Computed values

An N atom (in C3H8N; bonded to 2 C, and to Si of the surface) of reacted Zr(NEtMe)4 (split into C9H24N3Zr (on O and Si) and C3H8N (on Si)) on dried amorphous SiO2, with strained, exposed Si and 1.4 free OH per nm² (coverage 0.69 per nm²) was studied in r2SCAN on r2SCAN+rVV10 geometries (remark: one small patch, and a learned potential made the glass; the surface is metastable, as it has a lower form; other products may be lower), where its Q_Bader of N (ground state) equals -1.57 e, its net Bader charge of the core-ionized nitrogen atom, core-hole charge included equals -1.33 e and its change in adsorbate Bader electron population from the ground state to the core-hole state (overestimates electron transfer) equals 0.12.
Sn replacing Si in β-trisilicon tetranitride (charge 0) was studied in r²SCAN, where its mean Bader charge per atom for 2 N atoms lying 3.4 Å from the defect center equals -2.31 e.
The As–Ga complex (As(N)–Ga(i)) in hexagonal gallium mononitride (charge +1) was studied in r²SCAN, where its Bader effective charge of an individual N atom at a distance of 4.5 Å from the defect center equals -1.60 e.
Within r²SCAN, Tc replacing Al in 2H-aluminium nitride (charge 0, atom: N with 4 Al at 1.91 to 1.95 Å, 2.6 Å from the defect) is found to have a QTAIM atomic charge of N in the ground state of -2.36 e and a change in N Bader charge relative to the perfect crystal of 0.04 e.